Simulation summary

Q: What does r²SCAN+SOC give for substitutional zinc on the magnesium site (Zn_Mg) in Mg2Pt9Ag (space group P4/mmm) (1 in every 4 substituted)?
A: The density of states within about 0.4 eV of the Fermi energy is 0.755 states/eV per atom.

Task: estimate the GGA-PBEsol result for Ag substituting for Zn in SrPtCuZn (space group R3m) (1 in 8) (remark: doubtful).
Answer: substitutional energy 0.84 eV